Q: What does LDA on r2SCAN+rVV10 geometries give for a free-standing (111) slab of polar orthorhombic (Pca21) HfO2 with 5 cation layers (ε_biaxial = +1.5%, bare slab, polar axis ∥ [001]) (remark: not checked against measurements; includes the effect of the field from its faces' net charge)?
A: The (E_slab − N·E_bulk)/(2A), with E_bulk at the same strain as the slab is 1.685 J m-2 and the ΔE vs. unstrained bulk m-phase (P21/c) is 571.0 meV per cation.

Task: estimate the LDA on r2SCAN+rVV10 geometries result for a free-standing (001) slab of tetragonal (P42/nmc) ZrO2 with 6 cation layers (indices for (a, b, c) = (3.6, 3.6, 5.2) Å, 1 H2O(ads) per 26 Å² on each side) (remark: not checked against measurements; the film left that phase as it relaxed, and what it became depends on the search).
Answer: surface excess energy per unit area relative to the parent crystal and gaseous H2O at 0 K, averaged over both sides 0.229 J m-2 and energy above the monoclinic bulk (space group P21/c), with H2O referenced to the free molecule at 0 K 116.2 meV per cation

Task: estimate the HSE06 on r2SCAN+rVV10 geometries result for an isolated GaN(0001) slab of 2 cation planes built from the P6_3mc wurtzite phase (2×2 cell, with 1 × (N³⁻ added on the positive face and N³⁻ taken off on the negative face) per 35 Å² cell, faces named by its polarization as cut) (remark: not checked against measurements; the film left that phase as it relaxed, and what it became depends on the search; the phase may yet survive in DFT).
Answer: surface excess energy per unit area relative to the parent crystal, averaged over both sides 2.285 J m-2, excess energy over wurtzite bulk (P63mc) 1252.9 meV per cation and difference in vacuum energy level, positively poled face minus negatively poled face -0.52 eV

Q: What does LDA on r2SCAN+rVV10 geometries give for a free-standing (001) slab of polar orthorhombic (Pca21) Hf0.5Zr0.5O2 with 4 cation layers (polar axis ∥ c, alternating Hf/Zr planes, 2 × (O → 2 F) per face per 26 Å², +/− faces from as-cut P) (remark: not checked against measurements; the film left that phase as it relaxed, and what it became depends on the search)?
A: The surface excess energy per unit area, averaged over the top and bottom surfaces and referenced to the crystal and free HF and H2O at 0 K is -1.549 J m-2, the E_form referenced to monoclinic P21/c bulk and free molecular HF and H2O at 0 K is -595.3 meV per cation and the difference in vacuum energy level, positively poled face minus negatively poled face is 0.00 eV.

Task: estimate the PBEsol on r2SCAN+rVV10 geometries result for a freestanding 2-cation-layer (001) slab cleaved from bulk C2/m β-Ga2O3 (Miller indices referred to a 12.2 × 3.0 × 5.8 Å cell, clean surface) (remark: not checked against measurements; the film left that phase as it relaxed, and what it became depends on the search).
Answer: surface excess energy per unit area relative to the parent crystal, averaged over both sides 0.848 J m-2, energy relative to the bulk β (C2/m) phase 492.8 meV per cation and absolute electrostatic potential energy difference between the vacuum regions on either side of the slab 0.00 eV